HSE06 run on Ba4Sn3O10 (I4/mmm), Ba 3d5/2 XPS peak finished: binding energy relative to the valence band maximum = 772.98 eV